Computed values

## adlayer of NO on the Si-terminated (111) surface of C54 TiSi2, supercell area of 1.36 nm²
RPBE//rev-vdW-DF2 results
remark: not checked against measurements; at best metastable in rev-vdW-DF2; lies above a mixture of thinner and denser layers in rev-vdW-DF2
adsorption energy per adsorbate averaged over the adlayer, 5.9 per square nanometre, negative if bound: -1.36 eV

## reaction Al(EtCp)Cl* → Al(EtCp)* + Cl* on Al/Ir-terminated IrAl(110)
rev-vdW-DF2 results
remark: this method puts whole depositions too far uphill
reaction energy E_rxn, non-interacting separate adsorbates: 0.67 eV

## the reaction SiHF2* → SiHF* + F* on Mo(110)
RPBE//rev-vdW-DF2 results
energy barrier for the surface reaction from the adsorbed initial state: 0.59 eV

## CH2C(C)CCH on Ru/Si-terminated RuSi(110) (CsCl prototype)
RPBE//rev-vdW-DF2 results
remark: the same calculation in rev-vdW-DF2 missed its lab check
formation energy relative to CH4(g) and H2(g): 9.12 eV